divanadium nitride (space group P$\bar{3}$1m), In solute, element-rich limits at μ$_{i}$ = μ$_{i}$(pure element) or where a vacancy formation energy reaches zero, other compounds neglected | optB86b-vdW on r2SCAN geometries (remark: the same calculation in r2SCAN missed its lab check; this route is in doubt) | equilibrium activation energy of diffusion by V vacancies, from its most stable site (V-rich) 5.10 eV | equilibrium activation energy of diffusion by V vacancies, from its most stable site (N-rich) 3.45 eV